{"compound": "C38H22", "space_group": "P21/c", "method": "GW (G0W0 from r²SCAN)", "theoretical Eg (direct) [eV]": 2.663}
{"compound": "BaCaMnCoO5", "space_group": "I4/mmm", "system": "uniaxial strain ε = +2% along [001]", "method": "DFT-PBEsol", "remark": "doubtful", "strain energy [meV/atom]": 2.259, "longitudinal stress in uniaxial tension (+) or compression (−) [GPa]": 3.149}
{"compound": "Sn5PbSe8", "space_group": "C2/m", "method": "r²SCAN+rVV10", "unit-cell parameter a [Å]": 26.27, "lattice parameter b [Å]": 4.046, "c-axis length [Å]": 7.035, "crystallographic density Dx [g/cm3]": 6.385, "mean nearest-neighbor separation [Å]": 2.818, "angle between the a and c axes of the conventional cell [deg]": 94.81}
{"compound": "SrHg2InBi", "space_group": "C2/m", "system": "under biaxial strain of +1% in the (010) plane", "method": "DFT-r2SCAN", "unit-cell parameter a [Å]": 12.93, "lattice parameter b [Å]": 5.098, "c-axis length [Å]": 10.31, "crystallographic density Dx [g/cm3]": 9.078, "mean nearest-neighbor separation [Å]": 3.000, "shortest center-to-vertex distance in the Sr coordination polyhedron [Å]": 3.354}
{"compound": "Pb6CdSe7", "space_group": "I4/mmm", "method": "DFT-r2SCAN", "crystallographic density Dx [g/cm3]": 7.880, "mean nearest-neighbor separation [Å]": 2.939, "unit-cell parameter a [Å]": 4.345, "c-axis length [Å]": 42.61, "Se-site bond length averaged over the 6 nearest neighbours [Å]": 3.063}
{"compound": "CoAg2CuIn2", "space_group": "P3m1", "method": "SevenNet-0 (machine-learned potential)", "minimum optical phonon frequency ω_min at the Γ point (imaginary modes negative) [cm⁻¹]": 35.02}
{"compound": "Cu5S", "space_group": "C2/m", "method": "DFT-r2SCAN", "remark": "without LO-TO splitting", "highest optical phonon frequency at Γ [cm⁻¹]": 233}
{"compound": "ordered KZr0.5Ti0.5O3", "space_group": "Cm", "system": "uniaxial strain ε = +1.6% along [100]", "method": "DFT-PBEsol", "theoretical Eg (direct) [eV]": 2.460}
{"compound": "Ga2SiO5", "space_group": "Cmcm", "method": "DFT-r2SCAN", "theoretical Eg (direct) [eV]": 4.332}
{"compound": "C18H4Cl4As4S4", "space_group": "P-1", "system": "uniaxial strain ε = -3% along [001]", "method": "r²SCAN+D3(BJ)", "unit-cell parameter a [Å]": 7.176, "lattice parameter b [Å]": 8.891, "c-axis length [Å]": 9.605, "crystallographic density Dx [g/cm3]": 2.435, "mean nearest-neighbor separation [Å]": 1.454, "shortest center-to-vertex distance in the C coordination polyhedron [Å]": 1.082}
{"compound": "Pt2B", "space_group": "P63/mmc", "method": "DFT-r2SCAN", "N(E) within ~0.2 eV of EF [states/eV per atom]": 0.537}
{"compound": "Ti6In2N", "space_group": "P4/mmm", "method": "vdW-DF3-opt1", "theoretical band gap [eV]": 0.0}
{"compound": "TaNb2MoS8", "space_group": "Pmm2", "system": "at a pressure of 0.5 GPa", "method": "GFN1-xTB (tight binding)", "remark": "doubtful: this method may have relaxed the cell to another structure than the given one", "N(E) within ~0.4 eV of EF [states/eV per atom]": 0.684}
{"compound": "common salt", "space_group": "R3m", "system": "under biaxial strain of +3% in the (11-20) plane", "method": "TASK", "remark": "doubtful", "hole effective mass (harmonic mean over directions) [mₑ]": 3.737}
{"compound": "elemental sulfur", "space_group": "I4/mmm", "system": "at a pressure of 2 GPa", "experiment": "S (native sulfur, Fddd) at ambient pressure: band gap 2.6 eV (approximate)", "method": "r²SCAN+D3(BJ)", "theoretical band gap [eV]": 0.0}
{"compound": "ordered Ti3In0.5Ga0.5N", "space_group": "P4/mmm", "method": "DFT-r2SCAN", "mean atomic volume [Å^3/atom]": 14}